wurtzite CdSe in P63mc, (11-20) surface, 4.3 Å film by DFT (PBEsol) → surface energy σ 0.27 J/m2